Computed values

tetragonal MoGeP in No. 129 by HSE06 -> bulk modulus K 185 GPa
monoclinic Sr5N2S2 in No. 12 by HSE06 -> bulk modulus K 52 GPa
tetragonal Ba4CaSc3Sb4 in No. 121 by PBEsol -> bulk modulus K 31 GPa
Ga3PNSb in Cm by SevenNet-0 (machine-learned potential) -> bulk modulus K 46 GPa
tetragonal LaAg2Al2 in No. 139 by PBEsol -> bulk modulus K 84 GPa
trigonal In2GaAl3N6 in No. 156 by PBEsol -> bulk modulus K 171 GPa
monoclinic VSCl in No. 12 by rVV10 -> bulk modulus K 39 GPa
tetragonal Sc2InAl2N5 in No. 107 by PBEsol -> bulk modulus K 208 GPa